Crystal & Case & Method & Remark & Result \\
\hline
amorphous Ga-Zn-O with Ga:Zn = 5:1 & O atom (bonded to 2 Ga and 1 Zn at 1.82 to 1.91 Å), no defects, quench #5 & HSE06 on r2SCAN geometries & such values missed their lab check; a learned potential made the glass & quadrupole coupling C_Q of ¹⁷O 5.60 MHz \\
monoclinic HfO$_{2}$(001) hydroxylated to 7.6 bridging OH/nm² & reaction O-H* + O-Sn(NMe2)3* → (O)2Sn(NMe2)2* + HNMe2 (later ligand exchange; following O-H* + Sn(NMe2)4 → O-Sn(NMe2)3* + HNMe2; the grafted Sn is bonded to two O and one OH of the surface), cell area 1.06 nm² & transition-state theory on rev-vdW-DF2//r2SCAN+rVV10 & r2SCAN+rVV10 missed its lab check on barriers; the products lie above the transition state & log10 of the rate constant of crossing the barrier in s⁻¹ (100 °C) 8.7; log10 of the rate constant of crossing the barrier in s⁻¹ (200 °C) 9.5; log10 of the rate constant of crossing the barrier in s⁻¹ (300 °C) 10.1; log10 of the rate constant of crossing the barrier in s⁻¹ (400 °C) 10.4 \\
InGaZnO$_{4}$ in a low-density amorphous state at 4.75 g/cm³ & O atom (of a hydroxyl; neighbours In at 2.20 Å (which has 4 O), In at 2.25 Å (5 O), In at 2.34 Å (6 O); H at 0.972 Å; 0.97 Å from the defect) at interstitial H (charge +1; as a hydroxyl; nearest metals In at 2.5 Å, In at 2.6 Å, In at 2.7 Å, Zn at 2.9 Å and Ga at 3.2 Å), broadened by 1 eV, energy scale aligned to the experimental peak of ZnO & r2SCAN with a full core hole & not checked against measurements; a learned potential made the glass & peak cross-section of the O K-edge absorption (1st of 2 peaks) 1.48 Mb; peak cross-section of the O K-edge absorption (2nd of 2 peaks) 0.97 Mb \\
bare Cu(111) surface & one impact of a neutral 5 eV Cl atom, normal incidence, impact line 0.71 Å from one top Cu atom and 1.90 Å from another top Cu atom, slab at 0 K & r2SCAN molecular dynamics & not checked against measurements; one trajectory, not a mean & relaxed depth of the Cl that stays (below the host's highest atom, negative above it) -1.9 Å; number of the slab's bonds left broken (between the atoms that remain, after relaxing) 0.00 \\
the reaction Al(CH3CH(CH2)CH3)F* → Al(CH3CH(CH2)CH3)* + F* on Al/Ru-terminated RuAl(110) & - & harmonic transition-state theory on r2SCAN+rVV10//rev-vdW-DF2 & the same calculation in rev-vdW-DF2 missed its lab check on barriers; the slab's lower magnetic state isn't used & log10 of the forward rate constant in s⁻¹ (200 °C) 6.3; log10 of the forward rate constant in s⁻¹ (300 °C) 7.7; log10 of the forward rate constant in s⁻¹ (400 °C) 8.7; log10 of the backward rate constant in s⁻¹ (300 °C, per site at unit coverages) 13.1 \\
amorphous In-Zn-O with In:Zn = 1:5 & O atom (bonded to 2 In and 2 Zn at 1.94 to 2.19 Å), no defects, quench #3 & HSE06 on r2SCAN geometries & such values missed their lab check; a learned potential made the glass & quadrupole coupling C_Q of ¹⁷O 2.21 MHz \\
titanium diffusion along the Σ=5 (001) twist boundary of face-centred cubic Rh & - & r²SCAN & this method missed its lab check; may depend on the cell's width & energy of the Ti interstitial or interstitialcy above the most stable state of Ti there 1.70 eV \\
Br-Si(100)(2×1) with one Si-Br bond on each dimer atom & one impact of a neutral 50 eV Ar atom, normal incidence, aim point 0.1 Å from the highest-lying Si, line–atom distances 0.77 Å (Br, 2.1 Å above top) and 0.10 Å (Si, at top), 0 K slab, depth = distance below the highest host atom, negative when above & r2SCAN molecular dynamics & one trajectory, not a mean & depth of the projectile (at 24.8 fs) -2.83 Å; depth of the projectile (at 31.5 fs) -2.62 Å; depth of the projectile (at 56.5 fs) -2.51 Å; depth of the projectile (at 83.8 fs) -2.88 Å; depth of the projectile (at 118.8 fs) -3.83 Å; depth of the projectile (at 148.8 fs) -5.02 Å \\